At the r²SCAN+rVV10 level, the added Y atom (originally bonded to 6 F) carrying 2 Cl (the surface has 2 F fewer) on (010) surface of YF₃ with one extra YF₃ unit (1.66 nm² cell) shows a q_Bader(Y) of 2.29 e, a sum of the Bader charges of the ligands of -1.47 e, an outward atomic displacement of Y of 0.08 Å, a minimum bond length of the Y atom to the surface of 2.10 Å and a number of surface bonds retained by the Y atom of 4.
According to DFT-r2SCAN, Y_Al in rhombohedral lanthanum aluminate (No. 167) has a QTAIM charge of the Y atom with the defect in the 0 charge state of 2.12 e.